r2SCAN+rVV10 run on OH-terminated amorphous SiO₂ (4.1 OH/nm²), reaction O-H* + O-Si(nPr)(OMe)2* → (O)2Si(nPr)(OMe)* + MeOH (later ligand exchange; following O-H* + Si(nPr)(OMe)3 → O-Si(nPr)(OMe)2* + MeOH; the grafted Si is bonded to one O of the surface), 1.45 nm² surface cell (remark: one patch of a glass that a learned potential made) finished: length of the new Si-O bond in the product = 1.67 Å, length of the new H-O bond in the product = 0.97 Å
LAK on r2SCAN geometries run on amorphous InGaZnO4 of low density (4.75 g/cm³), Ga atom (bonded to 5 O at 1.83 to 2.25 Å), defect-free, quenched sample 7 (remark: such values missed their lab check; a learned potential made the glass) finished: quadrupole coupling C_Q of ⁷¹Ga = -18.6 MHz
HSE06 + Boltzmann transport with a constant mean free path run on BaMgSi (space group P4/nmm, #129), geometry optimized at the r²SCAN level (remark: the same calculation in r2SCAN missed its lab check; its Fermi surface is small, so slight doping could change this greatly; the mean Hall coefficient's sign depends on the scattering that is assumed; so anisotropic that a polycrystal's value can lie far from the mean) finished: ordinary weak-field Hall coefficient at 295 K (negative if electron-like) (field along a) = 3.94 ×10⁻¹⁰ m³/C, ordinary weak-field Hall coefficient at 295 K (negative if electron-like) (field along c) = 22.4 ×10⁻¹⁰ m³/C, ordinary weak-field Hall coefficient at 295 K (negative if electron-like) (averaged over directions) = 10.1 ×10⁻¹⁰ m³/C
PBEsol ΔSCF on HSE06 geometries run on Al2O3 on cation-terminated In0.5Ga0.5As(001), O atom (bonded to 3 Al at 1.77 to 2.12 Å; 2.8 Å from the defect's centre; 2.7 Å into the amorphous Al2O3 from the interface) at an O vacancy (charge 0; 3.3 Å into the amorphous Al2O3 from the interface) in a stack (remark: atoms' shifts narrowly missed their lab check; one small model of the interface; the alloy is an ordered stand-in) finished: core-level O 1s binding-energy shift (relative to the mean line inside the amorphous Al2O3 without the defect) = -0.88 eV, initial-state part of the O 1s shift (relative to the mean line inside the amorphous Al2O3 without the defect) = -0.22 eV, final-state (screening) part of the O 1s shift (relative to the mean line inside the amorphous Al2O3 without the defect) = -0.66 eV
hybrid DFT (HSE06) run on monoclinic ZrO2 (space group P21/c), Ag on Zr's site, in its lowest form at each charge (remark: not checked against measurements) finished: lowest principal value of the elastic dipole (positive if it expands the crystal) (charge -1, Fermi level at the valence band top) = -0.8 eV, middle principal value of the elastic dipole (positive if it expands the crystal) (charge -1, Fermi level at the valence band top) = 4.8 eV, highest principal value of the elastic dipole (positive if it expands the crystal) (charge -1, Fermi level at the valence band top) = 10.9 eV
harmonic transition-state theory on rev-vdW-DF2 run on conversion of Al(N(CH₃)₂)2 and RuCl₂(CO)₃ into Al(N(CH₃)₂)2Cl and RuCl(CO)₃ (all adsorbed) on the aluminum-terminated (100) face of RuAl (remark: this method missed its lab check on barriers; close to its periodic image, so may depend on the cell's size; a lower path, on which other bonds change too, may exist) finished: log10 of the backward rate constant in s⁻¹ (300 °C, per site at unit coverages) = 1.1
HSE06-D3(BJ)//r2SCAN+rVV10 run on AlN(101̄0) with each surface Al terminated by one F and each surface N by one H, etch step *AlF + *N + HF(g) + H2O(g) → *AlF-F + *N-H + H2O(g) (HF splitting its H-F bond over AlF and N, with H2O as the proton's relay), 0.93 nm² surface cell (remark: not checked against measurements) finished: activation barrier (from the adsorbed state) = 2.45 eV, transition-state energy (relative to the separated reactants) = 1.32 eV, reverse barrier (from the adsorbed products) = 0.32 eV
rev-vdW-DF2 run on dissociation of adsorbed CHCHCHCHCHO into adsorbed CCHCHCHCHO and H on Ni(111) finished: C-H distance in the transition state (breaking bond) = 1.71 Å, magnitude of the transition state's imaginary frequency (rigid slab) = 793 cm-1, net Bader charge on the adsorbate in the transition state = -0.96 e, zero-point correction to the forward barrier = -0.14 eV
PBEsol at r2SCAN's lattice run on 4H-SiC (space group P63mc), Si on C's site next to interstitial C, 4H polytype, charge 0, C1 symmetry, local vibrational mode: the 3rd highest of 3, mostly of atoms other than the defect's C, in a phonon gap (remark: its lab check passed, but had no case like this) finished: harmonic wavenumber = 645 cm-1
r2SCAN+rVV10 run on pseudomorphic Re on Mg(0001), 1 monolayer finished: work function = 4.68 eV, shortest distance from the first layer to substrate Mg = 2.76 Å, magnitude of the top layer's Hirshfeld spin moment per atom = 1.95 μB, top layer's d-band centre relative to the Fermi level = -0.28 eV
ωB97M-V//ωB97X-D3(BJ) run on the gas-phase ion-pair formation e⁻ + GaHMe → GaMe⁺ + H⁻ + e⁻ (remark: not checked against measurements) finished: thermochemical threshold energy at 0 K = 8.61 eV
optB88-vdW//rev-vdW-DF2 run on AlH3(N(CH3)3) adsorbed on Al-terminated θ-CuAl2(001) precovered with 2.2 dmap per nm², 1.83 nm² cell, dmap: 1-dimethylamino-2-propoxide (remark: the same calculation in rev-vdW-DF2 missed its lab check on clean surfaces; the surface itself rearranges) finished: adsorption energy (negative if bound) = -1.03 eV
DFT (r2SCAN) run on C vacancy with N in place of Si beside it near the interface of SiO2 on the polar faces of 4H-SiC, 3.8 Å into the 4H-SiC from its (0001) silicon-face interface with SiO₂ (interface 1) (remark: one site in one model; the defect moves or rebonds away from this site; includes a wider rearrangement of the stack; not checked against measurements) finished: passivation reaction energy (negative if exothermic) exchanging atoms with N2 molecules and Si (Fermi level at mid-gap of 4H-SiC) = -0.53 eV
ωB97M-V//ωB97X-D3(BJ) run on gaseous AgH, name: silver monohydride finished: change in the cation's energy on relaxing from the neutral's geometry = -0.01 eV, change in the anion's energy on relaxing from the neutral's geometry = -0.04 eV
HSE06 on r2SCAN geometries run on amorphous Ga-Zn oxide (Ga:Zn = 1:5), O atom (neighbours Ga at 1.86 Å (which has 3 O), Zn at 1.98 Å (4 O), Zn at 2.14 Å (4 O), Zn at 2.22 Å (4 O); 2.78 Å from the defect) at an O vacancy (charge +1; the missing O was bonded to 1 Ga and 2 Zn; nearest metals Ga at 1.7 Å, Zn at 1.9 Å, Zn at 2.3 Å, Zn at 3.3 Å and Zn at 3.6 Å) (remark: not checked against measurements; a learned potential made the glass; the structure isn't a minimum in HSE06; this form is never the stable one in HSE06) finished: isotropic ¹⁷O hyperfine coupling = -34.8 MHz, principal ¹⁷O hyperfine value (smallest in size) = -22.9 MHz, principal ¹⁷O hyperfine value (middle in size) = -23.2 MHz, principal ¹⁷O hyperfine value (largest in size) = -58.2 MHz
DFT (PBEsol) run on Mo_1 on Cu(111) (remark: the same calculation in r2SCAN+rVV10 missed its lab check on barriers) finished: hopping diffusion barrier in the easiest direction = 0.021 eV
r2SCAN+rVV10 run on Ge(111)–H surface, band of the wag of AsH2 bonded to Ge (one mode per cell) at the reacting site after the step AsH3(g) + H* → AsH2* + H2(g) (at a surface Ge atom), cell area 1.2 nm² (remark: the product may have lower forms) finished: harmonic wavenumber = 588 cm-1, harmonic wavenumber with D in place of H = 424 cm-1
rev-vdW-DF2 run on AlF₂_ads on molybdenum (111) (remark: this method missed its lab check) finished: formation energy (against Al(s), HF(g) and H2(g)) = -4.91 eV
DFT (PBEsol) run on layered perovskite Sr₃Ti₂O₇ (Ruddlesden-Popper) with 1 La in place of Sr and 1 Al in place of Ti for every 2 formula units, lowest arrangement found, stress-free, space group Pm, the ideal Ruddlesden-Popper cell's axes a ≤ b (remark: the same calculation in r2SCAN+rVV10 missed its lab check; functionals disagree on whether it's polar; the cell is polar, so this may be a frozen ferroelectric's response) finished: soft-mode frequency along a = 44 cm-1, soft-mode frequency along b = 44 cm-1, soft-mode frequency along c = 200 cm-1, soft-mode share of the ionic permittivity along a = 0.14, soft-mode share of the ionic permittivity along b = 0.14, soft-mode share of the ionic permittivity along c = 0.11
ωB97M-V/SMD//B3LYP-D4 run on Si–Si bond rupture in aqueous medium with OH⁻ as the etching species (silicon represented by the cluster Si(SiH₃)₂F–SiH₃), associative attack at 1 molar etchant, with 3 more water molecules included explicitly (remark: this method missed its lab check; in ωB97M-V/SMD it lies below a neighboring minimum, so is no barrier from that side) finished: Gibbs energy of the first transition state relative to the separated reactants (Si-O forms and H transfer, 25 °C) = 16.3 kJ/mol
PBEsol on r2SCAN+rVV10 geometries run on 4-cation-layer free-standing (001) slab of α-PbO₂-structured TiO₂ (Pbcn), Miller indices referred to a 4.5 × 5.5 × 4.9 Å cell, clean surface (remark: not checked against measurements; these methods wrongly put other TiO2 phases below rutile) finished: energy relative to the bulk rutile (P42/mnm) phase = 430.2 meV per cation, energy of the crystal that it was cut from relative to the bulk rutile (P42/mnm) phase = -23.0 meV per cation
DFT (PBEsol) run on iron-doped HfO₂ in the polar Pca2_1 phase, Fe on 12.5% of cation sites with compensating V_O on 3.12% of O sites, at zero stress, single quasirandom Hf₂₈Fe₄O₆₂ supercell without domain walls, tensor axes: 1 long axis, 3 along P (P = 0 in fluorite) (remark: not checked against measurements; the gap is narrow, which makes responses unsure) finished: piezoelectric constant d33 = -1.7 pm/V, piezoelectric constant d31 = -3.7 pm/V, piezoelectric constant d32 = -2.5 pm/V, piezoelectric constant d15 = -2.5 pm/V, piezoelectric constant d24 = 6.3 pm/V, piezoelectric constant d33,f of a clamped film (along c) = -3.47 pm/V
rev-vdW-DF2 run on gaseous Ru(C5H4Me)(CO)2Cl, from the crystal with space group P21/c, 4 formula units per primitive cell finished: dipole moment = 6.17 D, lowest harmonic wavenumber = 25 cm-1, mean Ru-Cl bond length = 2.390 Å, mean Ru-C bond length = 2.150 Å
r2SCAN + T-matrix and Boltzmann transport run on alpha-Ga₂O₃, titanium atom occupying a gallium lattice site, charge state +1, free-carrier scattering neglected, defect concentration 1 × 10²⁰ cm⁻³ (remark: this method missed its lab check on dopants that give free carriers; the defect's scattering is probably a little low) finished: mean phonon-defect scattering rate from the force-constant change alone (1.5 THz) = 0.22 ns⁻¹, mean phonon-defect scattering rate from the force-constant change alone (2 THz) = 0.90 ns⁻¹, mean phonon-defect scattering rate from the force-constant change alone (3 THz) = 9.6 ns⁻¹, mean phonon-defect scattering rate from the force-constant change alone (4 THz) = 39 ns⁻¹, mean phonon-defect scattering rate from the force-constant change alone (6 THz) = 24 ns⁻¹, mean phonon-defect scattering rate from the force-constant change alone (8 THz) = 63 ns⁻¹